amorphous SiO2 surface with 4.1 OH groups per nm², band of the Si-O stretch of OH bonded to Si (mixed with the motion of the slab's own bonds; 3 modes per cell) at the reacting site before the step O-H* + SiH3(NiPr2) → O-SiH3* + HNiPr2, 1.5 nm² per periodic cell / rev-vdW-DF2 (remark: not checked against measurements; one small patch, and a learned potential made the glass) / infrared intensity (per cell, field normal to the surface): 170 km/mol